Compound & Symmetry & Case & Theory & Shortest interatomic distance to N at the core in charge state +1 [Å] & net atomic charge of N at the dislocation core from Löwdin population analysis, charge state +1 [e] & Lowest-energy site to core center distance (q = +1) [Å] & Excess Voronoi volume, in the undecorated dislocation core, of the lowest-energy site for defect charge +1 [%] \\
\hline
SiC & P63mc & N on Si's site at the C core of the Frank partial of vacancy type, 4H polytype, Burgers vector 1/4[0001], line along ⟨11-20⟩, fault plane (0001), lowest core structure found, one defect per 12.3 Å of line & DFT-r2SCAN & 1.47 & -0.21 & 1.2 & -1.9 \\